GGA-PBEsol predicts that O transport along the Σ9 (114)[1-10] symmetric tilt GB in bcc W (remark: the same calculation in r2SCAN missed its lab check) has a segregation energy relative to the most stable site in bulk W (negative = favourable) of -2.97 eV.